1. β-Si3N4(0001) with 6.0 F and 6.0 NH per nm², after replacing 4.0 N per nm² by 3 F each, removal of one surface atom as SiF4(g), 1.50 nm² cell: rev-vdW-DF2//r2SCAN+rVV10 (remark: not checked against measurements; a rebuilt layer, which a real surface needn't reach; an upper bound) removal energy at the easiest site found, with any ligands taken from the surface 0.71 eV
2. initially bare Ni(100), after adsorbing 12.5 N per nm², removal of one surface atom as Ni(g), 0.96 nm² cell: r2SCAN+rVV10 (remark: not checked against measurements; a lower structure may exist; a rebuilt layer, which a real surface needn't reach; an upper bound; its electronic state is in doubt; the slab may be too thin) removal energy at the easiest site found, with any ligands taken from the surface 5.82 eV